Simulation summary

[DFT-r2SCAN] Mn3Co [P4/mmm], (110) surface, 5.9 Å film (remark: doubtful): electron work function = 4.2 eV
[DFT (LDA)] CdZn5S2Se4 [No. 1], N incorporated on the Se sublattice (site 2 of 4), 1 in 8: calculated largest Eg near the Fermi energy = 1.183 eV, calculated gap between the highest occupied and lowest unoccupied levels = 0.000 eV
[optPBE-vdW] Zr3PdCu2Al3 [No. 189], Au incorporated on the Cu sublattice, 1 in 12 (remark: doubtful: it includes the strain energy of another functional's geometry): ΔE_sub = -0.6 eV
[DFT (LDA)] (001)-oriented Mn2Pd3 surface [No. 139], 15.5 Å film (remark: not the ground state): N(E) within ~0.2 eV of EF = 0.557 states/eV per atom, spin polarisation in the vicinity of the Fermi level = -25.46 %, largest on-site spin moment = 3.773 μB